Ru3Pt5Al8 [Pm-3m]
functional: HSE
remark: doubtful: it includes the strain energy of another functional's geometry
RuAl–PtAl mixing energy (Pm-3m endmembers as reference): -103.4 meV per atom